[PBEsol] MnNiF4 (space group Cmmm) (remark: doubtful: the result may have an error that comes from the set-up or the analysis): theoretical largest gap near EF = 0.637 eV